Computed values

Compound, Symmetry, observed, Functional, Formation energy from the elements [eV/atom]
tremolite (Ca2Mg5Si8O24H2), -, "formation enthalpy = -12303 kJ/mol (tremolite, 298.15 K)", DFT-r2SCAN, -3.00
Pu2ScCaO8, "P2, monoclinic", -, r2SCAN+U, -3.12
K2ZnP2O7, P42/mnm, -, DFT-r2SCAN, -2.39
Ga6IrBa2, "P-3m1, trigonal", -, DFT-r2SCAN, -0.46
AuCuCa2, "Amm2, orthorhombic", -, DFT-r2SCAN, -0.49
In4Mg3Sr, "P4/mmm, tetragonal", -, DFT-r2SCAN, -0.24
RuCoCsP2, "I-4m2, tetragonal", -, DFT-r2SCAN, -0.67
AlLi5Cl8, "Cmmm, orthorhombic", -, DFT-r2SCAN, -1.99